anatase TiO2 (space group I4_1/amd, No. 141) was studied in r2SCAN, where its hole polaron mass equals 3.5 m_e. CuGaTeSe (space group Cc, No. 9) was studied in r²SCAN+rVV10 and r²SCAN, where its hole polaron mass equals 0.35 m_e. CuMg2GaSe4 (space group I-42m, No. 121) was studied in r2SCAN, where its hole polaron mass equals 1.7 m_e. Tl2TiO3 (space group Pnma, No. 62) was studied in r2SCAN, where its hole polaron mass equals 11 m_e. Within r²SCAN+rVV10 and r²SCAN, Cd2Zn2Te3Se (space group C2, No. 5) is found to have a hole polaron mass of 0.41 m_e. BaLa2S4 (space group Pnma, No. 62) was studied in r²SCAN+rVV10 and r²SCAN, where its hole polaron mass equals 3.6 m_e. Within r2SCAN, ordered In0.5Al0.5P (space group I-42d, No. 122) is found to have a hole polaron mass of 0.62 m_e. Within r²SCAN+rVV10 and r²SCAN, Sr4SbAsO (space group I4mm, No. 107) is found to have a hole polaron mass of 0.74 m_e. Ga4SnS7 (space group Pc) was studied in r2SCAN, where its hole polaron mass equals 4.4 m_e. Within r²SCAN+rVV10 and r²SCAN, Sr3Bi2Te2S4 (space group R-3m, No. 166) is found to have a hole polaron mass of 1.7 m_e. LaOBr (space group P4/nmm, No. 129) was studied in r2SCAN, where its hole polaron mass equals 3.3 m_e. KIn3Cr2O8(OH)6 (space group R-3m, No. 166) was studied in r2SCAN, where its hole polaron mass equals 4.9 m_e. CuGaSnSe4 (space group I-4, No. 82) was studied in r²SCAN+rVV10 and r²SCAN, where its hole polaron mass equals 0.87 m_e. kesterite Cu2ZnGeS4 was studied in r2SCAN, where its hole polaron mass equals 0.91 m_e. Within r²SCAN+rVV10 and r²SCAN, LaAuTe2 (space group Pbcm, No. 57) is found to have a hole polaron mass of 0.49 m_e. ordered CaSe0.2S0.8 (space group C2/m, No. 12) was studied in r2SCAN, where its hole polaron mass equals 1.1 m_e. chalcopyrite ZnSiN2 was studied in r2SCAN, where its hole polaron mass equals 2.1 m_e. SrB2S4 (space group P2_1/c, No. 14) was studied in r2SCAN, where its hole polaron mass equals 2.9 m_e. LaAu3Sc4O12 (space group Im-3, No. 204) was studied in r2SCAN, where its hole polaron mass equals 4.0 m_e. chalcopyrite MgSnAs2 (space group I-42d) was studied in r²SCAN+rVV10 and r²SCAN, where its hole polaron mass equals 0.39 m_e. Within r2SCAN, ordered Mg0.125Cd0.875O (space group P3m1, No. 156) is found to have a hole polaron mass of 2.8 m_e. Within r²SCAN+U, CoAuO2 (space group R-3m, No. 166) is found to have a hole polaron mass of 0.60 m_e. ZnIn2Te3Se (space group P1) was studied in r²SCAN+rVV10 and r²SCAN, where its hole polaron mass equals 0.43 m_e. Within r2SCAN, Cu2Ga2SeS3 (space group C2) is found to have a hole polaron mass of 0.69 m_e.